First-principles data

formula & space group & system & functional & remark & result \\
\hline
SrTlVO$_4$ & P2$_1$2$_1$2$_1$, no. 19 & - & DFT (r2SCAN) & - & net spin moment 0.00 Bohr magnetons per atom \\
CuF$_2$ & - & nanosheet, strained +2.4% along both in-plane axes & DFT (PBEsol) & - & net spin moment 0.00 Bohr magnetons per atom \\
PbSn$_4$Se$_5$ & I4/mmm, no. 139 & under biaxial strain of -0.8% in the (001) plane & DFT (PBEsol) & - & relative change in the (001) interplanar spacing 0.130 % \\
MnFe$_{10}$Cu$_4$Ge$_5$ & R$\bar{3}$m, no. 166 & - & DFT (PBE) & - & maximum atom-resolved spin moment 2.580 Bohr magnetons \\
ordered W$_{0.5}$Mo$_{0.5}$Al$_5$ & P312, no. 149 & under uniaxial strain of +1% in the [11$\bar{2}$0] direction & MACE-MPA-0 (machine-learned potential) & - & total energy per atom referenced to zero strain 0.902 meV atom⁻¹; σ$_{uniaxial}$ (tensile > 0) 1.912 GPa \\
HfSiO$_4$ & Cmmm, no. 65 & P = 6 GPa & PBE0@PBE & - & calculated E$_g$ (direct) 4.477 eV \\
Ni$_2$Si & I4/mmm, no. 139 & - & DFT (PBE) & without LO-TO splitting & highest-frequency Γ mode without LO–TO splitting 398 cm^-1 \\
ordered In$_{0.5}$Ga$_{0.5}$N & R3m, no. 160 & under biaxial strain of +0.75% in the (0001) plane & DFT (PBEsol) & - & average volume per atom 13.6 Å3/atom \\
MgSc2C2 & P-6m2 & - & AM05 & doubtful: the gap is so narrow that the bands may be crossed or inverted & calculated E$_{gap}$ 0.11 eV \\
příbramite (CuSbSe2) & Pnma & +3% biaxial strain in the (001) plane & DFT (r2SCAN) & - & average volume per atom 24.7 Å3/atom \\
VAgIn$_2$P$_7$ & P2$_1$/m, no. 11 & - & DFT (PBE) & - & maximum atom-resolved spin moment 2.270 Bohr magnetons \\
ordered MoSe$_{0.75}$Te$_{1.25}$ & Pm, no. 6 & - & PBE+D3(BJ) & - & formation energy -0.33 eV/atom \\